Calculated properties

1. polar o-phase HfO2 (Pca2_1) doped with Al on 6.25% of cation sites, with 1.56% of the O sites vacant for charge compensation and a further 3.12% vacant uncompensated, 0 GPa, Hf30Al2O61 quasirandom supercell, single configuration: r²SCAN+rVV10 mean Bader charge of Al 2.59 e, mean Bader charge of Hf 2.64 e, mean Bader charge of O -1.39 e
2. 4H-silicon carbide (space group P63mc, #186), complex of P on the Si site and the Si vacancy, 4H host, one h and one k site of the Si sublattice, 0 charge state, spin-3/2, near-Cs symmetry: r²SCAN on HSE06 geometries net spin on all the C atoms 2.88 electrons, net spin on all the P atoms 0.01 electrons, net spin on all the Si atoms 0.11 electrons
3. Si(100)-2×1 with the dangling bond of every dimer atom saturated by one F, etch step (*O)2(*SiF)SiF + HF(g) → (*O)2SiF2 + *SiHF (HF breaking the Si-Si dimer bond; O inserted in two of its back bonds), cell area 1.18 nm²: HSE06-D3(BJ)//r²SCAN+rVV10 (remark: not checked against measurements) adsorption energy before reaction (negative if bound) -0.22 eV, reaction energy (from the separated reactants to the product) -1.84 eV
4. Rh(C2H4)2Cp adsorbed on Rh(111) precovered with 10.2 O per nm², supercell area of 1.57 nm²: RPBE//rev-vdW-DF2 (remark: the same calculation in rev-vdW-DF2 missed its lab check on clean surfaces; it binds differently on the clean surface) change in adsorption energy from the clean surface (positive if weaker) 0.19 eV
5. monoclinic (P21/c) ZrO2 with Ge on 3.12% of the cation sites, stress-free, one quasi-random Zr31GeO64 cell: r²SCAN+rVV10 density 5.820 g/cm³, effective polar phonon frequency 349 cm-1
6. monoclinic ZrO2 (space group P21/c), Nb on Zr's site, charge +1, atom: O with 1 Nb at 1.92 Å and 2 Zr at 2.16 to 2.24 Å, 1.9 Å from the defect: r2SCAN Bader charge of O (ground state) -1.22 e, change in the Bader charge of O (from the perfect crystal) 0.08 e
7. Al-rich antiphase boundary on (1 0 1) with displacement vector 1/2[1 -1 0] in L12 Al3Li: PBEsol + Landauer transport (remark: the same calculation in r2SCAN missed its lab check on pure metals' clean boundaries) specific resistance 0.311 fΩ m², mean electron reflection probability 22.7 %, Landauer conductance per area 0.7317 ×10¹⁵ S/m²
8. hydrogenated amorphous SiCN with 21 atomic percent hydrogen (simulated as Si46N32C26H28), reaction Si-C + HF → Si-F + H-C of one molecule with one Si-C bond, scission of a representative 1.91 Å bond, with 2 N and 2 C around the attacked silicon and 1 H and 3 Si around the leaving carbon, whose other bonds lie 97°, 112° and 127° from it: transition-state theory on r²SCAN+rVV10 (remark: not checked against measurements; the glass is a bond-switching model; this glass's gap and easiest reactions may be those of defects; may be several orders of magnitude too high; no tunnelling or back reaction) log10 of the rate constant in s⁻¹ (once the molecule is beside the bond, 25 °C) -18.8, log10 of the rate per bond in s⁻¹ (in equilibrium with the gas at 1 bar, 25 °C) -18.8